Simulation summary

## Ca2SeF2 (I4/mmm)
r2SCAN meta-GGA results
remark: doubtful
electron effective mass m*: 0.59 mₑ